First-principles data

Calculations on a Li substitutional on Ga paired with an O substitutional on N in wurtzite GaN (P63mc, no. 186) (charge +1, spin 1, about C1 symmetry, nucleus: Ga with 4 N at 1.93 to 1.95 Å, 1.95 Å from the atom with the most spin, the highest in isotropic coupling's size of 3 such) with r2SCAN on HSE06 geometries (remark: the isotropic part lacks core polarization; in a test radical the isotropic part was over 25% off the all-electron value) yield an isotropic ⁶⁹Ga hyperfine coupling a of -54.7 MHz and an axial ⁶⁹Ga hyperfine coupling b (A∥ = a + 2b) of 1.41 MHz.